the asymmetric 51.7° grain boundary (6 -8 5)/(2 0 -1) (Σ25) in fcc Cu; PBEsol (remark: not checked against measurements); grain-boundary energy γGB 0.95 J m⁻²
step H2* + O* → OH* + H* on Mo(110) with a preadsorbed O coverage of 8.0 nm⁻², cell cross-section 1.12 nm^2; optB88-vdW//rev-vdW-DF2 (remark: the same calculation in rev-vdW-DF2 missed its lab check on clean surfaces' barriers; the layer rearranges into a higher form than its reference, and a lower one may exist); barrier height from the separately adsorbed reactants 0.94 eV; Ea of the reverse step, with the products adsorbed apart as the reference 1.08 eV
isolated Ni atom on a suspended pristine 1T-TiS2 monolayer, at the site where it adsorbs; r2SCAN+rVV10; net Bader charge of Ni 0.35 e; μ_Ni (Hirshfeld) 0.00 μB; M_tot 0 μB; closest Ni–S distance 2.10 Å; closest Ni–Ti distance 2.68 Å
OH-terminated α-Al2O3(0001) with a bridging-OH coverage of 15.3 per nm², reaction O-H* + Hf(NEt2)4 → O-Hf(NEt2)3* + HNEt2 (first ligand exchange), periodic surface cell, 1.37 nm²; HSE06-D3(BJ)//r2SCAN+rVV10 (remark: not checked against measurements; includes a rearrangement after desorption; other bonds change too); desorption energy of the volatile product -1.18 eV
amorphous In-Ga-Zn-O (In:Ga:Zn = 3:1:2), Zn atom (bonded to 4 O; to 5 O without the defect; 3.26 Å from the defect) at interstitial H (charge -1; as a hydroxyl; nearest metals In at 2.7 Å, In at 2.8 Å, In at 2.8 Å, Ga at 2.9 Å and Zn at 3.3 Å); LAK on r2SCAN geometries (remark: such values missed their lab check; a learned potential made the glass; it may ionize in a larger cell; metals trap two of the electrons, and in HSE06 such forms are almost never as stable as charge +1); C_Q (e²qQ/h) of ⁶⁷Zn 18.7 MHz
Cr3Si-type triniobium aluminide, r2SCAN-relaxed structure; r2SCAN + spin-orbit coupling (remark: the lattice has imaginary phonons at 295 K in one or more functionals); ⟨vF⟩ 2.91 ×10⁵ m/s
cyclo[CH(CH2CH3)CH2CH2CH2CH2]* on Co/Si-terminated CoSi2(110); detailed balance with unit sticking on rev-vdW-DF2 (remark: this method missed its lab check on binding energies); desorption rate constant at 200 °C, log10(k/s⁻¹) 10.2; desorption rate constant at 300 °C, log10(k/s⁻¹) 11.4; desorption rate constant at 400 °C, log10(k/s⁻¹) 12.2
an adlayer of atomic Ti on Al-terminated γ-TiAl(110), 1.37 nm² cell; rev-vdW-DF2 (remark: not checked against measurements; lies above a mixture of thinner and denser layers in rev-vdW-DF2); average formation energy per adsorbed species at 4.4 per square nanometre, referred to solid titanium 0.35 eV; average formation energy per adsorbed species at 11.7 per square nanometre, referred to solid titanium 0.21 eV; average formation energy per adsorbed species at 13.1 per square nanometre, referred to solid titanium 0.18 eV; average formation energy per adsorbed species at 16.1 per square nanometre, referred to solid titanium 0.14 eV
the gas-phase dissociative ionization e⁻ + MgH(OEt) → Mg(OEt)⁺ + H + 2 e⁻; PBE0-D3(BJ)//ωB97X-D3(BJ) (remark: not checked against measurements); 0 K thermochemical threshold energy 10.14 eV
the reaction Ru(EtCp)(dmpd)* → Ru(cyclo[C(CHCH3)CHCHCHCH])(dmpd)* + H* on Ru(0001) precovered with 1.3 dmpd per nm², 1.59 nm² cell, dmpd: 2,4-dimethylpentadienyl; harmonic transition-state theory on RPBE//rev-vdW-DF2 (remark: may be too fast, as any rise to the separated fragments isn't counted; the reactant is unbound in this method, so this means little); log10 of the rate constant of the forward reaction in s⁻¹ at 200 °C 2.4; log10 of the rate constant of the forward reaction in s⁻¹ at 300 °C 4.2; log10 of the rate constant of the forward reaction in s⁻¹ at 400 °C 5.5
otherwise H-terminated Si(001)-(2×1) with rebonded SB steps, reaction SiH3Cl(g) → SiH2Cl* + H* (dissociative adsorption) at two neighbouring rebonded atoms at a step's foot (bare Si and bare Si), periodic surface cell, 4.73 nm²; rev-vdW-DF2//r2SCAN+rVV10 (remark: r2SCAN+rVV10 missed its lab check on barriers; a barrierless path may exist); energy barrier measured from the adsorbed state -0.08 eV; TS energy vs. separated reactants -0.46 eV; reverse barrier 2.09 eV; overall barrier height, largest energy difference between any state and a later, higher one 0.00 eV
amorphous MoO3, OH coverage 4.1 nm⁻² (native MoOx model), reaction [C2H5O]* + MoCl5 → Cl* + [C2H5O]MoCl4 at a full inhibitor layer of ethanol (bound by EtOH + OH* → C2H5O* + H2O; 3.4 per nm²), simulation cell cross-section 1.46 nm²; HSE06-D3(BJ)//r2SCAN+rVV10 (remark: not checked against measurements; from a constrained structure, not a true saddle; one patch of a glass that a learned potential made; the products lie above the transition state); apparent activation energy relative to the separated reactants -0.82 eV
CF4 on O-terminated TiN(111), with 1 ML O in the next-layer N sites and 1/3 of the O atoms capped by H, molecular adsorption, coverage 1.08 nm⁻²; r2SCAN+rVV10 (remark: an idealized termination); surface preparation energy (distortion to the adsorption geometry) 0.00 eV; molecular deformation energy on adsorption 0.00 eV; interaction energy (E_int) of the distorted fragments, adsorbate and surface -0.29 eV; adsorption energy contribution from nonlocal vdW correlation -0.18 eV; ΔZPVE upon adsorption 0.01 eV; largest harmonic wavenumber of the adsorbed species 1229 1/cm
model SiOCH: methylated a-SiO2, 2.8 Si-CH3 nm⁻², 1.4 OH nm⁻², bis(cyclopentadienyl)ruthenium adsorbed on a full inhibitor layer of acetic acid (bound by AcOH + OH* → C2H3O2* + H2O; 0.7 per nm²), simulation cell cross-section 1.45 nm²; r2SCAN+rVV10 (remark: one patch of a glass that a learned potential made; the slab may have a lower form); shortest adsorbate–surface H–O distance (H of the adsorbate, O of the surface) 2.51 Å; z(Ru, precursor) − z(top heavy atom, undisturbed layer) 1.0 Å; net molecular charge in the adsorbed state (Bader partitioning) 0.01 e
Ti(NMe2)4 adsorbed on Si0.5Ge0.5(100)-(2×1), with one Cl on each dimer atom, coverage 0.82 per nm², reacted: split into TiC6H18N3Cl (with Cl from the surface, unbound) and C2H6N (on Si), 1 Ti-N bond opened; rev-vdW-DF2//r2SCAN+rVV10 (remark: not checked against measurements; one random arrangement of the alloy; other products may be lower); E_ads for reactive adsorption from the gas phase (negative if exothermic) -1.47 eV
C14 Laves phase KAu2 (space group P63/mmc), r2SCAN structure; LAK; ρλ along the a axis at constant λ 19.8 ×10⁻¹⁶ Ω m²; ρ₀λ product along c (constant mean free path approximation) 21.2 ×10⁻¹⁶ Ω m²; resistivity-mean free path product ρλ in the constant-λ approximation (from the orientationally averaged conductivity) 20.2 ×10⁻¹⁶ Ω m²
polar orthorhombic (Pca21) ZrO2 with Ba on 6.25% of the cation sites and compensating vacancies on 3.12% of the O sites, (001) film at +2% biaxial strain, one quasi-random Zr30Ba2O62 cell, single domain, axis 1 the long one and 3 along the polarization as counted from fluorite; r2SCAN (remark: not checked against measurements); piezoelectric constant e33 -2.88 C m⁻²; piezoelectric constant e31 -3.63 C m⁻²; piezoelectric constant e32 -4.35 C m⁻²; piezoelectric constant e15 -0.82 C m⁻²; piezoelectric constant e24 -0.03 C m⁻²
low-density amorphous InGaZnO4 (5.53 g/cm³), O atom (bonded to 1 In, 2 Ga and 1 Zn at 1.94 to 2.23 Å), defect-free, melt-quenched sample 2; HSE06 on r2SCAN geometries (remark: such values missed their lab check; a learned potential made the glass); C_Q(¹⁷O) -3.27 MHz
aqueous [Cr(C2O4)(H2O)4]⁺ ion, octahedral, quartet, ligand bound by 2 carboxyl O; ligand, in any protonation state: oxalate; B3LYP-D4/C-PCM with 12 explicit outer waters; mean Cr–O_carboxyl distance 1.970 Å; average Cr–OH₂ bond length 1.998 Å; count of donated hydrogen bonds to outer-sphere water 8; number of solute–outer water hydrogen bonds with the solute as acceptor 3
4H-SiC(0001), with one OH on each top Si atom, ordered monolayer of the silanetriol C18H40O3Si (O-H* + R-Si(OH)3 → O-Si(OH)2R* + H2O, R = octadecyl); BEEF-vdW on rev-vdW-DF2 geometries (remark: not checked against measurements; on the hexagonally stacked one of this polytype's two terraces; the silanes aren't cross-linked; a small difference, which magnifies errors); reaction energy per additional molecule as coverage goes from 4.07 to 4.88 nm⁻² (negative if favourable) 3.2 eV
Pt(111) with a terrace F coverage of 3.7 nm⁻², etch step *PtF2 + *F → PtF3(g) (the Pt is an adatom, and takes F from the terrace), 1.07 nm^2 surface supercell; r2SCAN+rVV10 (remark: not checked against measurements; its electronic state is in doubt); kinetic barrier 0.83 eV; Ea,rev (from the adsorbed products) 1.05 eV
gaseous Ta(NtBu), name: (tert-butylimido)tantalum; B2GP-PLYP-D3(BJ)//ωB97X-D3(BJ) (remark: not checked against measurements); vertical ionization energy 6.73 eV
SiClOC(CH3)(CHC(CH3)(O)) adsorbed at the Ni/Si-terminated (111) face of NiSi; RPBE//rev-vdW-DF2 (remark: the same calculation in rev-vdW-DF2 missed its lab check); formation energy against CH4(g), H2O(g), SiH4(g), HCl(g) and H2(g) 4.65 eV
amorphous In-Ga-Zn-O (In:Ga:Zn = 1:3:2), Ga atom (bonded to 4 O; 3.27 Å from the defect) at interstitial H (charge +1; as a hydroxyl; nearest metals Zn at 2.4 Å, Zn at 2.5 Å, In at 2.6 Å, Zn at 2.7 Å and Zn at 3.0 Å); HSE06 on r2SCAN geometries (remark: such values missed their lab check; a learned potential made the glass); ⁷¹Ga QCC (C_Q) -9.9 MHz
cubic gallium monoarsenide, gallium vacancy adjacent to an interstitial hydrogen atom, net charge -2 e; r2SCAN; atoms-in-molecules (AIM) charge of one arsenic atom 2.1 Å from the defect's center -0.27 e; atoms-in-molecules (AIM) charge of one arsenic atom 2.4 Å from the defect's center -0.54 e; average Bader charge of 2 As atoms 2.5 Å from the defect center -0.55 e; average Bader charge of 3 Ga atoms 3.6 Å from the defect center 0.66 e; average Bader charge of 6 Ga atoms 4.0 Å from the defect center 0.63 e; average Bader charge of 3 Ga atoms 4.4 Å from the defect center 0.64 e
CaHfO3 in its perovskite form, film orientation (110), biaxial strain -2%, space group Pnma (No. 62); PBEsol (remark: not checked against measurements); min. optical phonon freq. at Γ (20 atoms/cell, no NAC) 82 1/cm; frequency of the highest zone-center optical mode (20 atoms per cell, no LO/TO splitting) 803 1/cm
isolated neutral F–W atom pair, lowest state found, referenced to the free atoms; scalar-relativistic CCSD(T) (remark: not checked against measurements); interatomic potential at 0.2 Å 10376.3 eV; interatomic potential at 0.3 Å 4112.4 eV; interatomic potential at 0.35 Å 2727.6 eV; interatomic potential at 0.4 Å 1874.7 eV; interatomic potential at 0.45 Å 1330.3 eV; interatomic potential at 0.5 Å 964.8 eV
a free-standing (101) film of 8 cation layers cut from non-polar orthorhombic (Pbcn) ZrO2, indexed on a 5.0 × 5.6 × 5.2 Å cell, bare; r2SCAN on r2SCAN+rVV10 geometries (remark: not checked against measurements); bulk energy of the parent phase with respect to monoclinic P21/c bulk 125.9 meV per cation
amorphous In-Ga-Zn-O (In:Ga:Zn = 2:2:1), In atom (neighbours O at 2.10, 2.14, 2.15, 2.20, 2.20 and 2.62 Å; nearest metal Zn at 3.20 Å; 4.19 Å from the defect) at interstitial H (charge 0; as H on metal; nearest metals In at 2.3 Å, Ga at 2.3 Å, In at 2.4 Å, Ga at 2.4 Å and Ga at 2.9 Å); HSE06 on r2SCAN geometries (remark: a learned potential made the glass; this form is never the stable one in HSE06); integrated s spin density within the atom's PAW sphere 0.002 electrons; atomic p spin population (PAW sphere) 0.004 electrons; d contribution to the atomic spin moment inside the PAW sphere 0.002 electrons
an O vacancy in amorphous Ga-Zn oxide (Ga:Zn = 5:1), 174-atom sample no. 2; DD-PBE0 + transition-state theory with r2SCAN prefactors (remark: a learned potential made the glass; not checked against measurements); Ea of defect diffusion in charge state +2, 100–400 °C 1.78 eV; log10 of the pre-exponential factor of the diffusion coefficient in cm²/s, q = +2, from 100 to 400 °C -0.4
supported Pt_2 cluster on bare m-HfO2(-111), lowest total energy among the structures sampled, no cluster-surface reaction; PBEsol (remark: the same calculation in r2SCAN+rVV10 missed its lab check; rests on an intact structure that is metastable against reacting with the surface; a lower structure may have been missed); Eb/n relative to isolated adatoms (positive = attractive) 0.58 eV; E_detach (one atom to an isolated adatom) 1.15 eV
copper atom replacing hafnium in a free-standing 1T-HfS2 monolayer; r2SCAN+rVV10 (remark: such values missed their lab check); (2-/1-) double acceptor level above the valence band 1.27 eV; (2-/1-) double acceptor level below the conduction band 0.36 eV; (-1/-2) transition level referenced to vacuum -5.44 eV